Calculated properties

CaMnGe$_{2}$O$_{7}$ in C2, #5 by r²SCAN+U → hole eff. mass (b direction) 2.9 mₑ, m* of holes at 4° from the normal to (001) 6.1 mₑ, hole band mass in a direction inclined at 4° to [100] 15 mₑ
BaSn(PO$_{4}$)$_{2}$ in C2/m, #12 by r2SCAN → electric field gradient (EFG) V$_{zz}$ at barium nuclei -12.7 ×10²¹ V/m², Ba quadrupolar asymmetry parameter η$_{Q}$ 0.07, abs(C$_{Q}$) for Ba 72.3 MHz, highest ν$_{NQR}$(Ba) 36.2 MHz, electric field gradient (EFG) V$_{zz}$ at tin nuclei -3.57 ×10²¹ V/m², Sn quadrupolar asymmetry parameter η$_{Q}$ 0.08
SrRhTeO$_{6}$ in P312, #149 by r2SCAN → spin splitting between the valence band edges 0.23 eV, spin splitting between the conduction band edges 1.98 eV
Ti$_{2}$V$_{2}$Co in I4/mmm, #139 by r2SCAN → ⟨q$_{Bader}$⟩(Ti) 1.05 e, ⟨q$_{Bader}$⟩(V) -0.30 e, ⟨q$_{Bader}$⟩(Co) -1.50 e
Rb$_{3}$Ac$_{2}$PuSe$_{6}$ in C2/m, #12 by r²SCAN+rVV10 → cell volume per atom 34.5 Å³/atom
YbPdGa2 in Cmcm by r2SCAN → reflection dip wavelength λ$_{dip}$ 470 nm, minimum reflectance of the dip 49 %
SrMoSiO5 in C2/c by r²SCAN+U → 4d orbital population per Mo atom (occupied states) 3.7, band center ε_4d − E$_{VBM}$ of occupied Mo states -4.19 eV, 3p orbital population per Si atom (occupied states) 0.9, band center ε_3p − E$_{VBM}$ of occupied Si states -5.83 eV, 2p orbital population per O atom (occupied states) 5.1, band center ε_2p − E$_{VBM}$ of occupied O states -4.32 eV
Rb$_{3}$Bi$_{2}$Cl$_{6}$F$_{3}$ in P$\bar{3}$m1, #164 by r²SCAN + spin-orbit coupling → valence-band spin-splitting energy 0.00 meV, linear spin-splitting coefficient for holes 0.00 eV Å, conduction-band spin splitting 0.00 meV, conduction-band spin-splitting constant α 0.00 eV Å
RuRh in P-3m1 by r2SCAN → real permittivity ε′ at 633 nm -7.8, imaginary relative permittivity (2nk) at 633 nm 50
inverse perovskite La$_{3}$InO by r²SCAN+rVV10 → electric field gradient (EFG) V$_{zz}$ at lanthanum nuclei -10.4 ×10²¹ V/m², La quadrupolar asymmetry parameter η$_{Q}$ 0.00, abs(C$_{Q}$) for La 51.6 MHz, highest ν$_{NQR}$(La) 11.1 MHz, electric field gradient (EFG) V$_{zz}$ at indium nuclei 0.00 ×10²¹ V/m², electric field gradient (EFG) V$_{zz}$ at oxygen nuclei 0.00 ×10²¹ V/m²
Ba$_{3}$BP$_{3}$O$_{12}$ in Ibca, #73 by r2SCAN → compression modulus 66 GPa
Tl2UF7 in C2/c by r²SCAN+U → electric field gradient (EFG) V$_{zz}$ at thallium nuclei 3.61 ×10²¹ V/m², Tl quadrupolar asymmetry parameter η$_{Q}$ 0.17
B2 ScPt by r2SCAN → reflectivity (450 nm) 13 %, reflectivity (550 nm) 56 %, reflectivity (633 nm) 64 %, reflectivity (650 nm) 64 %
Cs$_{2}$LiHfSb$_{2}$ in Ibam, #72 by r²SCAN+rVV10 → electric field gradient (EFG) V$_{zz}$ at cesium nuclei -1.24 ×10²¹ V/m², Cs quadrupolar asymmetry parameter η$_{Q}$ 0.03, abs(C$_{Q}$) for Cs 0.103 MHz, highest ν$_{NQR}$(Cs) 0.022 MHz, electric field gradient (EFG) V$_{zz}$ at lithium nuclei -0.084 ×10²¹ V/m², Li quadrupolar asymmetry parameter η$_{Q}$ 0.83
AcPO$_{4}$ in P2$_{1}$/c, #14 by r²SCAN shifted to the HSE06 gap → refractive index at 589 nm for light polarized along b 1.75, refractive index at 589 nm approximately along c* 1.76, RI at 589 nm (vibration direction 4° from a) 1.79
Sr$_{2}$PdCu$_{4}$Si$_{3}$ in P$\bar{4}$m2, #115 by r2SCAN → Sr-4d N(E$_{F}$) per eV per Sr atom 0.36, Pd-4d N(E$_{F}$) per eV per Pd atom 0.29, Cu-3d N(E$_{F}$) per eV per Cu atom 0.14, Si-3p N(E$_{F}$) per eV per Si atom 0.61
Cs4PtS in P4/mmm by r2SCAN → calculated SOC-corrected minimum direct gap 1.09 eV
Hf$_{3}$Co$_{2}$NiGa$_{3}$ in P$\bar{6}$2m, #189 by r2SCAN → electric field gradient (EFG) V$_{zz}$ at gallium nuclei 4.44 ×10²¹ V/m², Ga quadrupolar asymmetry parameter η$_{Q}$ 0.70, abs(C$_{Q}$) for Ga 18.4 MHz, highest ν$_{NQR}$(Ga) 9.90 MHz
Nd$_{3}$Tl in Pm$\bar{3}$m, #221 by r2SCAN → electric field gradient (EFG) V$_{zz}$ at thallium nuclei 0.00 ×10²¹ V/m²
Y2TeSeS in #12 by r²SCAN+rVV10 → calculated E$_{g}$^dir 2.30 eV, calculated band gap including spin-orbit coupling 2.03 eV
BaTaO$_{3}$ in Pm$\bar{3}$m, #221 by r2SCAN (remark: metallic, and in good metals electrons carry most of the heat) → κ$_{e}$ (Wiedemann–Franz, 300 K) 73 W/m-K, Pugh's ratio B/G 1.96, longitudinal wave velocity 6.09 km/s, speed of sound (transverse waves) 3.36 km/s, average sound velocity 3.74 km/s, Debye temperature θ$_{D}$ 466 K, κ$_{ph}$,min 1.2 W/m-K
SrIrAs in P2$_{1}$3, #198 by r2SCAN → Bader volume averaged over Sr sites 19.4 Å3, Bader volume averaged over Ir sites 28.1 Å3, Bader volume averaged over As sites 22.4 Å3
CaYPdZn in Amm2 by r2SCAN → real permittivity ε′ at 633 nm -10, imaginary relative permittivity (2nk) at 633 nm 11
Sc$_{2}$MgMo in Pmmm, #47 by r2SCAN → magnetic moment per atom 0.00 μB per atom